DFT results

Q: What does r2SCAN + dilute-defect thermodynamics give for niobium disilicide (NbSi₂) (P6₂22) (Nb excess of 0.2 at.%) (remark: this method missed its lab check on diffusion in compounds; a lower path may exist)?
A: The effective activation energy at 300 °C of diffusion by the Nb vacancy, formation plus migration (along c) is 9.35 eV, the effective activation energy at 300 °C of diffusion by the Si antisite-vacancy pair, formation plus migration (along c) is 14.98 eV and the effective activation energy at 300 °C of diffusion by the divacancy, formation plus migration (along c) is 8.23 eV.